Computed values

| formula | space group | system | theory | net spin moment [μB per atom] |
|---|---|---|---|---|
| ScNiZn2 | Fm-3m | on the lattice of TiNiZn2 | PBEsol | 0.0 |
| Co4SiO7 | P63 | - | PBE+U | 0.8 |
| BiCoO2S | Pmm2 | - | SCAN | 0.0 |
| NaBe3FeF9 | P-6c2 | - | PBE+U | 0.3 |
| Co2GeO4 | Fd-3m | - | PBEsol | 0.9 |
| B2 ErZn | - | +1% uniaxial strain along [110] | r2SCAN+D4 | 1.4 |
| Fe2Ni | I4/mmm | - | WC | 1.8 |
| NaMnF4 | Cmmm | - | PW91 | 0.7 |
| MgAg2NiF7 | Imma | - | PBE+U | 0.0 |
| Li2MnN2 | P-3m1 | +1.5% uniaxial strain along [1-100], other dimensions held | optB86b-vdW+U | 0.6 |
| NiTa2O6 | P42/mnm | - | PBE+U | 0.2 |
| Mn2AlGa2 | Cmmm | - | PBE | 1.1 |